Simulation summary

Compound & Symmetry & Theory & Remark & θD from elastic constants [K] \\
\hline
Co6LiZnGa4 & I4/mmm & SevenNet-0 (machine-learned potential) & - & 354.1 \\
TaFeIr₆ & Pmma & PET-OMat-S (machine-learned potential) & not the ground state & 392.0 \\